{"compound": "hydroxylated monoclinic HfO2(-111), with 2.3 terminal OH and 2.3 bridging OH per nm²", "system": "band of the skeletal bend at CH bonded to two C and Hf (mixed with the bend of CH bonded to two C and Hf; skeletal bend at Hf bonded to 10 C, Cl and O; the higher in wavenumber of 2 such; 4 modes per cell) at the reacting site after the step O-H* + HfCp2Cl2 → O-Hf(C5H5)2Cl* + HCl, 1.3 nm² cell", "method": "r2SCAN+rVV10", "remark": "not checked against measurements; the product may have lower forms", "infrared intensity per cell for polarization perpendicular to the surface [km/mol]": 0.2}
{"compound": "HCOOH(ads) → CHOH(ads) + O(ads) on Me-amd-precovered (2.5 nm⁻²) Ir(111)", "system": "1.61 nm² cell, Me-amd: N,N'-dimethylacetamidinate", "method": "optB88-vdW//rev-vdW-DF2", "remark": "the same calculation in rev-vdW-DF2 missed its lab check on clean surfaces' barriers; it binds differently on the clean surface; the clean surface's cell may differ in width", "change in transition-state energy from the clean surface, with both energies relative to the gas [eV]": -0.09}